crystal & space group & theory & result \\
\hline
Zr$_9$C$_2$N$_4$ & P$\bar{3}$c1 & DFT (r2SCAN) & shear modulus 100 GPa; Young's modulus 256 GPa \\
Li6MnCl8 & Fm-3m & r²SCAN+U & magnetic moment 0.00 μB/atom \\